Calculated properties

formula, system, functional, remark, result
5-layer stack of BN in Ab Ba Ac Ca Ac stacking, "sites lettered from the bottom, anions in capitals", rev-vdW-DF2, not checked against measurements, avg. ESP at layer 2 atoms minus avg. ESP at layer 1 atoms (bottom-up numbering) 30.6 mV; avg. ESP at layer 3 atoms minus avg. ESP at layer 2 atoms (bottom-up numbering) 137.9 mV; avg. ESP at layer 4 atoms minus avg. ESP at layer 3 atoms (bottom-up numbering) 3.0 mV; avg. ESP at layer 5 atoms minus avg. ESP at layer 4 atoms (bottom-up numbering) -28.4 mV
"WS2 (4 layers, AbA/BaB/AcA/CaC polytype)", "sites lettered from the bottom, anions in capitals", LDA, not checked against measurements, avg. ESP at layer 2 atoms minus avg. ESP at layer 1 atoms (bottom-up numbering) 12.2 mV; avg. ESP at layer 3 atoms minus avg. ESP at layer 2 atoms (bottom-up numbering) -77.8 mV; avg. ESP at layer 4 atoms minus avg. ESP at layer 3 atoms (bottom-up numbering) -13.0 mV